Simulation summary

1,3-dimethylimidazol-2-ylidene adsorbed on TiN(111), with a full layer of O in the places of the next N, not dissociated, surface concentration 1.08E14 cm-2
functional: rev-vdW-DF2
remark: an idealized termination; a bond of the surface opens
shortest C-Ti bond length between adsorbate and surface: 2.16 angstrom